Simulation summary

Q: What does r2SCAN give for In on Zn's site in zinc-blende ZnSe (space group F-43m) (charge +1)?
A: The isotropic on-site force constant of In is 9.3 eV/Å².